Calculated properties

Within rev-vdW-DF2, an ordered monolayer of the carboxylic acid C9H18O2 (R-COOH → RCOO* + ½ H2, R = octyl) on pristine (110) facet of Ta (packing density 3.72 molecules/nm², 2 per supercell) (remark: a carboxylate has bent over, and binds through its carbon too) is found to have a number of tail bonds in the gauche conformation of 0 per cell.
Within rev-vdW-DF2, an ordered monolayer of the phosphonic acid C18H39O3P (R-PO(OH)2 → RPO3H* + ½ H2, R = octadecyl) on bare Cu(110) (3.72 molecules per nm², 1 per cell) is found to have a number of tail bonds in the gauche conformation of 0 per cell, an avg. no. of bonds to substrate of 3 per molecule and an average length of the bonds between the molecule's oxygen and surface copper of 2.06 Å.